Computed values

- L12 Co3Ti [Pm-3m, #221], nickel-on-titanium substitution, 1 of 8 replaced: r2SCAN (remark: doubtful) a 3.578 angstrom, mean distance between the dopant and its 12 nearest neighbours 2.465 angstrom, relative variation of the volume per atom -0.721 %
- hexagonal U3O8, hafnium-on-uranium substitution, dopant: Hf, 16.7%: PBEsol a 6.674 angstrom, c-axis lattice parameter 4.089 angstrom, mean distance between the dopant and its 6 nearest neighbours 2.144 angstrom, relative variation of the volume per atom -2.477 %
- D019 Ti3In [P63/mmc], Al substituting for In, 1 in 6: r2SCAN a 5.874 angstrom, c-axis lattice parameter 4.751 angstrom, mean distance between the dopant and its 12 nearest neighbours 2.880 angstrom, relative variation of the volume per atom -1.318 %
- Mg2Si [Fm-3m], Ga substituting for Mg, 1 in 16: r2SCAN a 6.310 angstrom, mean distance between the dopant and its 4 nearest neighbours 2.689 angstrom, relative variation of the volume per atom -0.878 %
- MoSi2-type Au2Al [I4/mmm], Ge substituting for Al, 1 in 16: r2SCAN a 3.359 angstrom, c-axis lattice parameter 8.773 angstrom, mean distance between the dopant and its 14 nearest neighbours 2.997 angstrom, relative variation of the volume per atom 0.719 %
- Ni5Rh3 [I-4m2, #119]: r2SCAN a 3.621 angstrom, c-axis lattice parameter 14.67 angstrom
- Ga7AlAs8 [P3m1], Cd substituting for Ga (site 2 of 7), 1 in 21: r2SCAN a 3.999 angstrom, c-axis lattice parameter 26.49 angstrom, mean distance between the dopant and its 4 nearest neighbours 2.595 angstrom, relative variation of the volume per atom 0.710 %
- TlCaTeI, bromine-on-iodine substitution in a sheet, 1 of 9 replaced: r2SCAN a 4.517 angstrom, vertical distance between the top and bottom atoms 5.526 angstrom, mean distance between the dopant and its 3 nearest neighbours 2.926 angstrom, per-atom area change ΔA/A0 -0.507 %
- YGe2TaO8 [I-4m2, #119]: r2SCAN a 6.773 angstrom, c-axis lattice parameter 6.226 angstrom
- GaTa4P [P4/mcc, #124], lead-on-gallium substitution, 1 of 4 replaced: r2SCAN a 6.192 angstrom, c-axis lattice parameter 5.179 angstrom, mean distance between the dopant and its 10 nearest neighbours 2.786 angstrom, relative variation of the volume per atom 2.722 %
- InTe [Fm-3m, #225], strontium-on-indium substitution, 1 of 16 replaced: PBEsol a 6.193 angstrom, mean distance between the dopant and its 6 nearest neighbours 3.177 angstrom, relative variation of the volume per atom 1.774 %
- zinc-blende MgSe [F-43m], Ge substituting for Mg, 1 in 27: r2SCAN a 5.962 angstrom, mean distance between the dopant and its 4 nearest neighbours 2.707 angstrom, relative variation of the volume per atom 0.737 %